Calculated properties

Compound, Case, Method, Remark, Interatomic potential at 1.6 Å [eV], Interatomic potential at 1.8 Å [eV], Interatomic potential at 2 Å [eV], Interatomic potential at 2.2 Å [eV]
free pair of neutral sulfur and thallium atoms, "lowest state found, E(AB) − E(A) − E(B)", scalar-relativistic MP2, "not checked against measurements; lacks spin-orbit coupling, which matters here", 8.596, 1.288, -1.700, -2.676